DFT results

compound  space group  functional  theoretical band gap Eg [eV]
Ni6ZnGa8  Pm-3m, No. 221  r²SCAN  0.00